Compound & Symmetry & System & Theory & Remark & Result \\
\hline
AgNO3 & R3m & p-type conduction & r2SCAN+SOC & - & largest ratio of power factor to scattering time at 300 K 24 ×10¹⁰ W/(m K² s); largest ratio of power factor to scattering time at 600 K 39 ×10¹⁰ W/(m K² s); largest ratio of power factor to scattering time at 900 K 41 ×10¹⁰ W/(m K² s) \\
open-framework Si (Si24) & Cmcm & conduction-band electrons & r2SCAN+SOC & The undoped crystal's own electrons and holes change the coefficient by 10 μV/K or more up to 10¹⁹ per cm³ at 900 K, and the second set's often at heavier doping and lower temperature too. Those values hang on the gap, and on giving electrons and holes the same relaxation time. r2SCAN usually makes a gap too narrow. HSE06 gives these bands a gap of 1.03 eV & largest ratio of power factor to scattering time at 300 K 16 ×10¹⁰ W/(m K² s); largest ratio of power factor to scattering time at 600 K 40 ×10¹⁰ W/(m K² s); largest ratio of power factor to scattering time at 900 K 72 ×10¹⁰ W/(m K² s) \\
CsHS2O7 & P-1 & conduction-band electrons & r2SCAN+SOC & - & largest ratio of power factor to scattering time at 300 K 3.2 ×10¹⁰ W/(m K² s); largest ratio of power factor to scattering time at 600 K 8.7 ×10¹⁰ W/(m K² s); largest ratio of power factor to scattering time at 900 K 15 ×10¹⁰ W/(m K² s) \\
antifluorite Rb2Se & Fm-3m & electrons & r2SCAN+SOC & - & largest ratio of power factor to scattering time at 300 K 2.4 ×10¹⁰ W/(m K² s); largest ratio of power factor to scattering time at 600 K 6.6 ×10¹⁰ W/(m K² s); largest ratio of power factor to scattering time at 900 K 12 ×10¹⁰ W/(m K² s) \\
Cu3NbSeS3 & R3m & electrons & HSE06+SOC & - & largest ratio of power factor to scattering time at 300 K 14 ×10¹⁰ W/(m K² s); largest ratio of power factor to scattering time at 600 K 34 ×10¹⁰ W/(m K² s); largest ratio of power factor to scattering time at 900 K 44 ×10¹⁰ W/(m K² s) \\
beta-NaFeO2-type MgSiN2 & - & p-type conduction & r2SCAN+SOC & - & largest ratio of power factor to scattering time at 300 K 16 ×10¹⁰ W/(m K² s); largest ratio of power factor to scattering time at 600 K 38 ×10¹⁰ W/(m K² s); largest ratio of power factor to scattering time at 900 K 50 ×10¹⁰ W/(m K² s) \\
K2GeSe3 & P-1 & conduction-band electrons & HSE06+SOC & - & largest ratio of power factor to scattering time at 300 K 7.3 ×10¹⁰ W/(m K² s); largest ratio of power factor to scattering time at 600 K 15 ×10¹⁰ W/(m K² s); largest ratio of power factor to scattering time at 900 K 18 ×10¹⁰ W/(m K² s) \\
AgNbO3 & Cmcm & holes & r2SCAN+SOC & The undoped crystal's own electrons and holes change the coefficient by 10 μV/K or more up to 10¹⁸ per cm³ at 900 K, and the second set's often at heavier doping and lower temperature too. Those values hang on the gap, and on giving electrons and holes the same relaxation time. r2SCAN usually makes a gap too narrow. HSE06 gives these bands a gap of 2.36 eV & largest ratio of power factor to scattering time at 300 K 18 ×10¹⁰ W/(m K² s); largest ratio of power factor to scattering time at 600 K 28 ×10¹⁰ W/(m K² s); largest ratio of power factor to scattering time at 900 K 28 ×10¹⁰ W/(m K² s) \\
Na2Cd3(P2O7)2 & P-1 & p-type conduction & HSE06+SOC & The holes are so heavy that they may hop rather than move in bands, which the calculation assumes & largest ratio of power factor to scattering time at 300 K 5.8 ×10¹⁰ W/(m K² s); largest ratio of power factor to scattering time at 600 K 7.1 ×10¹⁰ W/(m K² s); largest ratio of power factor to scattering time at 900 K 7.8 ×10¹⁰ W/(m K² s) \\
Ca4Al2Si2O11 & C2 & conduction-band electrons & r2SCAN+SOC & - & maximum PF/τ at 600 K with a Seebeck coefficient of at least 100 μV/K in magnitude 8.0 ×10¹⁰ W/(m K² s); maximum PF/τ at 900 K with a Seebeck coefficient of at least 100 μV/K in magnitude 16 ×10¹⁰ W/(m K² s) \\
ZnGa2Se2S2 & C2 & conduction-band electrons & HSE06+SOC & - & maximum PF/τ at 300 K with a Seebeck coefficient of at least 100 μV/K in magnitude 1.8 ×10¹⁰ W/(m K² s); maximum PF/τ at 600 K with a Seebeck coefficient of at least 100 μV/K in magnitude 5.0 ×10¹⁰ W/(m K² s); maximum PF/τ at 900 K with a Seebeck coefficient of at least 100 μV/K in magnitude 13 ×10¹⁰ W/(m K² s) \\
PdV2O6 & C2/c & holes & r2SCAN+SOC & The undoped crystal's own electrons and holes change the coefficient by 10 μV/K or more up to 10¹⁸ per cm³ at 600 K and up to 10¹⁹ at 900 K, and the second set's often at heavier doping and lower temperature too. Those values hang on the gap, and on giving electrons and holes the same relaxation time. r2SCAN usually makes a gap too narrow. HSE06 gives these bands a gap of 1.99 eV & largest ratio of power factor to scattering time at 300 K 6.5 ×10¹⁰ W/(m K² s); largest ratio of power factor to scattering time at 600 K 14 ×10¹⁰ W/(m K² s); largest ratio of power factor to scattering time at 900 K 19 ×10¹⁰ W/(m K² s) \\
breyite (CaSiO3) & - & conduction-band electrons & r2SCAN+SOC & - & largest ratio of power factor to scattering time at 300 K 2.9 ×10¹⁰ W/(m K² s); largest ratio of power factor to scattering time at 600 K 8.0 ×10¹⁰ W/(m K² s); largest ratio of power factor to scattering time at 900 K 14 ×10¹⁰ W/(m K² s) \\
LiH2AsO4 & Pna2_1 & p-type conduction & r2SCAN+SOC & The holes are so heavy that they may hop rather than move in bands, which the calculation assumes & largest ratio of power factor to scattering time at 300 K 6.8 ×10¹⁰ W/(m K² s); largest ratio of power factor to scattering time at 600 K 6.0 ×10¹⁰ W/(m K² s); largest ratio of power factor to scattering time at 900 K 5.1 ×10¹⁰ W/(m K² s) \\
Bi7Ta3O18 & P1 & p-type conduction & r2SCAN+SOC & The holes are so heavy that they may hop rather than move in bands, which the calculation assumes & largest ratio of power factor to scattering time at 300 K 3.2 ×10¹⁰ W/(m K² s); largest ratio of power factor to scattering time at 600 K 3.6 ×10¹⁰ W/(m K² s); largest ratio of power factor to scattering time at 900 K 3.5 ×10¹⁰ W/(m K² s) \\
RbYTe2 & P6_3/mmc & p-type conduction & HSE06+SOC & - & largest ratio of power factor to scattering time at 300 K 5.8 ×10¹⁰ W/(m K² s); largest ratio of power factor to scattering time at 600 K 11 ×10¹⁰ W/(m K² s); largest ratio of power factor to scattering time at 900 K 16 ×10¹⁰ W/(m K² s) \\
orthorhombic KCdF3 & Pnma & conduction-band electrons & r2SCAN+SOC & - & largest ratio of power factor to scattering time at 300 K 3.0 ×10¹⁰ W/(m K² s); largest ratio of power factor to scattering time at 600 K 8.2 ×10¹⁰ W/(m K² s); largest ratio of power factor to scattering time at 900 K 15 ×10¹⁰ W/(m K² s) \\
LaTaON2 & Fmmm & electrons & HSE06+SOC & - & largest ratio of power factor to scattering time at 300 K 17 ×10¹⁰ W/(m K² s); largest ratio of power factor to scattering time at 600 K 42 ×10¹⁰ W/(m K² s); largest ratio of power factor to scattering time at 900 K 71 ×10¹⁰ W/(m K² s) \\
Na2PdF4 & P2_1/c & conduction-band electrons & r2SCAN+SOC & The undoped crystal's own electrons and holes change the coefficient by 10 μV/K or more up to 10¹⁸ per cm³ at 900 K, and the second set's often at heavier doping and lower temperature too. Those values hang on the gap, and on giving electrons and holes the same relaxation time. r2SCAN usually makes a gap too narrow. HSE06 gives these bands a gap of 3.61 eV; The electrons are so heavy that they may hop rather than move in bands, which the calculation assumes & largest ratio of power factor to scattering time at 300 K 11 ×10¹⁰ W/(m K² s); largest ratio of power factor to scattering time at 600 K 8.2 ×10¹⁰ W/(m K² s); largest ratio of power factor to scattering time at 900 K 6.1 ×10¹⁰ W/(m K² s) \\
CdZn2S3 & Cc & p-type conduction & r2SCAN+SOC & - & largest ratio of power factor to scattering time at 300 K 17 ×10¹⁰ W/(m K² s); largest ratio of power factor to scattering time at 600 K 46 ×10¹⁰ W/(m K² s); largest ratio of power factor to scattering time at 900 K 73 ×10¹⁰ W/(m K² s) \\
YRh3Si2 & P6/mmm & electrons & HSE06+SOC & - & largest ratio of power factor to scattering time at 300 K 1.8 ×10¹⁰ W/(m K² s); largest ratio of power factor to scattering time at 600 K 3.3 ×10¹⁰ W/(m K² s); largest ratio of power factor to scattering time at 900 K 4.3 ×10¹⁰ W/(m K² s) \\
SrCuP & P6_3/mmc & p-type conduction & HSE06+SOC & - & largest ratio of power factor to scattering time at 300 K 5.5 ×10¹⁰ W/(m K² s); largest ratio of power factor to scattering time at 600 K 15 ×10¹⁰ W/(m K² s); largest ratio of power factor to scattering time at 900 K 27 ×10¹⁰ W/(m K² s) \\
Na2CdSn & P6_3/mmc & conduction-band electrons & r2SCAN+SOC & The undoped crystal's own electrons and holes change the coefficient by 10 μV/K or more up to 10²⁰ per cm³ at 300 K, up to 10²⁰ at 600 K and up to 10²⁰ at 900 K, and the second set's often at heavier doping and lower temperature too. Those values, of which some even have their sign reversed, hang on the overlap, and on giving electrons and holes the same relaxation time. r2SCAN can close a real gap. HSE06 gives these bands no gap & largest ratio of power factor to scattering time at 300 K 9.3 ×10¹⁰ W/(m K² s); largest ratio of power factor to scattering time at 600 K 28 ×10¹⁰ W/(m K² s); largest ratio of power factor to scattering time at 900 K 49 ×10¹⁰ W/(m K² s) \\
wulfenite (PbMoO4) & I4_1/a & p-type conduction & r2SCAN+SOC & - & largest ratio of power factor to scattering time at 300 K 25 ×10¹⁰ W/(m K² s); largest ratio of power factor to scattering time at 600 K 46 ×10¹⁰ W/(m K² s); largest ratio of power factor to scattering time at 900 K 58 ×10¹⁰ W/(m K² s) \\
RbGaH2AsO4F3 & C2/c & electrons & HSE06+SOC & - & largest ratio of power factor to scattering time at 300 K 3.0 ×10¹⁰ W/(m K² s); largest ratio of power factor to scattering time at 600 K 8.3 ×10¹⁰ W/(m K² s); largest ratio of power factor to scattering time at 900 K 15 ×10¹⁰ W/(m K² s) \\
BiWSbO6 & C2 & holes & HSE06+SOC & - & largest ratio of power factor to scattering time at 300 K 9.6 ×10¹⁰ W/(m K² s); largest ratio of power factor to scattering time at 600 K 15 ×10¹⁰ W/(m K² s); largest ratio of power factor to scattering time at 900 K 18 ×10¹⁰ W/(m K² s) \\
ZnSnTeO6 & P321 & electrons & HSE06+SOC & - & largest ratio of power factor to scattering time at 300 K 2.2 ×10¹⁰ W/(m K² s); largest ratio of power factor to scattering time at 600 K 6.0 ×10¹⁰ W/(m K² s); largest ratio of power factor to scattering time at 900 K 11 ×10¹⁰ W/(m K² s) \\
Tl2Se3 & C2/c & p-type conduction & r2SCAN+SOC & The undoped crystal's own electrons and holes change the coefficient by 10 μV/K or more up to 10¹⁸ per cm³ at 600 K and up to 10¹⁹ at 900 K, and the second set's often at heavier doping and lower temperature too. Those values, of which some even have their sign reversed, hang on the gap, and on giving electrons and holes the same relaxation time. r2SCAN usually makes a gap too narrow. HSE06 gives these bands a gap of 0.97 eV & largest ratio of power factor to scattering time at 300 K 15 ×10¹⁰ W/(m K² s); largest ratio of power factor to scattering time at 600 K 38 ×10¹⁰ W/(m K² s); largest ratio of power factor to scattering time at 900 K 52 ×10¹⁰ W/(m K² s) \\
Sr2La2MgTi3O12 & P1 & p-type conduction & r2SCAN+SOC & - & largest ratio of power factor to scattering time at 300 K 9.3 ×10¹⁰ W/(m K² s); largest ratio of power factor to scattering time at 600 K 24 ×10¹⁰ W/(m K² s); largest ratio of power factor to scattering time at 900 K 30 ×10¹⁰ W/(m K² s) \\
ThOS & P4/nmm & p-type conduction & HSE06+SOC & - & largest ratio of power factor to scattering time at 300 K 6.4 ×10¹⁰ W/(m K² s); largest ratio of power factor to scattering time at 600 K 16 ×10¹⁰ W/(m K² s); largest ratio of power factor to scattering time at 900 K 28 ×10¹⁰ W/(m K² s) \\
Rb2SiS3 & C2/m & conduction-band electrons & HSE06+SOC & - & largest ratio of power factor to scattering time at 300 K 4.9 ×10¹⁰ W/(m K² s); largest ratio of power factor to scattering time at 600 K 13 ×10¹⁰ W/(m K² s); largest ratio of power factor to scattering time at 900 K 19 ×10¹⁰ W/(m K² s) \\
Bi4GeS7 & Cm & conduction-band electrons & r2SCAN+SOC & The undoped crystal's own electrons and holes change the coefficient by 10 μV/K or more up to 10¹⁹ per cm³ at 600 K and up to 10¹⁹ at 900 K, and the second set's often at heavier doping and lower temperature too. Those values hang on the gap, and on giving electrons and holes the same relaxation time. r2SCAN usually makes a gap too narrow. HSE06 gives these bands a gap of 0.56 eV & maximum PF/τ at 900 K with a Seebeck coefficient of at least 100 μV/K in magnitude 10 ×10¹⁰ W/(m K² s) \\